Within PET-OMAD-S (machine-learned potential), In6P3As2Sb (P-4m2, tetragonal) (-1.2% uniaxial strain along [110]) is found to have a volume of 27.6 Å³/atom.